First-principles data

With transition-state theory on rev-vdW-DF2//r²SCAN+rVV10, we obtain for the reaction [C4H10O3P]H* + HfI4 → [C4H10O3P]HfI3* + HI at a full inhibitor layer of butylphosphonic acid (bound by BuPO3H2 → PC4H10O3* + ½ H2; 5.7 per nm²) on bare Ru(0001) (1.57 nm² cell, gas at 10 Pa) (remark: not checked against measurements; from a constrained structure, not a true saddle; the reference layer relaxed to a lower form; with estimated vibrations) an Arrhenius activation energy at 250 °C, relative to the adsorbed state of 4.12 eV, a log10 of the first-order rate constant for reaction of the adsorbed species, in s⁻¹, at 250 °C of -27.3 and a log10 of the reactive sticking coefficient at 250 °C of -40.3.
With DFT-r2SCAN, we obtain for the nonpolar orthorhombic Pbcn polymorph of Hf₀.₅Zr₀.₅O₂ at an Ce cation fraction of 6.25% (in-plane lattice fixed to the polar phase's (001) plane at -1% biaxial strain, most stable orientation of this phase, one Hf₁₅Zr₁₅Ce₂O₆₄ special quasirandom structure) (remark: not checked against measurements) an energy relative to the polar orthorhombic Pca2_1 film of 39.6 meV per formula unit.
Calculations on a Zn atom (bonded to 5 O; 3.73 Å from the defect) at interstitial H (charge -1; as H on metal; nearest metals Zn at 1.7 Å, Zn at 1.7 Å, Zn at 2.6 Å, Zn at 2.6 Å and Zn at 2.7 Å) in amorphous In-Zn oxide (In:Zn = 1:3) with DFT-r2SCAN (remark: not checked against measurements; a learned potential made the glass; usually not the lowest form at this charge; without the cell's charged background, about 0.2 eV higher per unit of positive charge; with the core hole its sign may differ) yield a Zn 1s BE shift (initial state only) vs. mean Zn BE of the defect-free film of -0.13 eV and a Zn 1s BE shift (initial state only, same atom, defective minus pristine) of 0.02 eV.
Calculations on the dissociative attachment of a free electron to Hf(CF₃)Cl₃ (gas phase, products Hf(CF₃)Cl₂⁻ and Cl) with ωB97M-V//ωB97X-D3(BJ) (remark: not checked against measurements; spin-contaminated) yield a 0 K thermochemical limit for the reaction of 3.77 eV.
With HSE06-D3(BJ)//r²SCAN+rVV10, we obtain for MoF6 adsorbed on a full inhibitor layer of acetylacetone (enol) (bound by Hacac → C5H7O2* + H*; 0.7 per nm²) on a-SiO₂ with a surface OH coverage of 4.1 per nm² (lateral cell area: 1.45 nm²) (remark: not checked against measurements; one patch of a glass that a learned potential made; the slab has a lower form) a molecular adsorption energy (negative if bound) of -0.76 eV.
With r²SCAN+rVV10, we obtain for an F atom (bonded to Hf of the surface; F-surface Hf 2.03 Å) of reacted NF3 (split into NO (with O from the slab, with no bond to the surface) and 3 × F (on Hf)) on bare monoclinic HfO2(-111) (coverage 0.76 per nm²) (remark: other products may be lower) a vertical distance above the highest heavy atom of the adsorbate-free surface of 1.0 Å.
With harmonic transition-state theory on r²SCAN+rVV10//rev-vdW-DF2, we obtain for CH₃CHI(ads) → CH₃CH(ads) + I(ads) on the Cu(111) surface (remark: the same calculation in rev-vdW-DF2 missed its lab check on barriers) a log₁₀ of the forward rate constant k_f (s⁻¹) at 200 °C of 12.4, a log₁₀ of the forward rate constant k_f (s⁻¹) at 300 °C of 12.5, a log₁₀ of the forward rate constant k_f (s⁻¹) at 400 °C of 12.5 and a log10 of the backward rate constant in site⁻¹ s⁻¹ at 300 °C and unit coverages of 3.7.
Calculations on one Ag atom on freestanding single-layer h-BN with an isolated B monovacancy (adatom at its adsorption site, supercell with 71 sheet atoms) with HSE06+rVV10 on r²SCAN+rVV10 geometries yield an absolute HOMO level on the vacuum scale, atom side of -6.18 eV and an energy of the lowest unoccupied state referenced to the atom-side vacuum level of -3.70 eV.